Simulation summary

In experiments on Ti (P63/mmc), the resistivity is 42 μΩ cm (α hcp). With PBEsol, we obtain for α-Ti [P63/mmc] a resistivity ρ at 300 K of 50.8 μΩ cm.
Calculations on WMoCAl [P3m1] with r2SCAN yield a resistivity ρ at 300 K of 38.1 μΩ cm.
Calculations on Ni2CaP2 [I4/mmm] with PBEsol yield a resistivity ρ at 300 K of 12.4 μΩ cm.
With PBEsol, we obtain for BaAu2 [P6/mmm] (-1% biaxial strain in the (10-10) plane) a resistivity ρ at 300 K of 19.0 μΩ cm.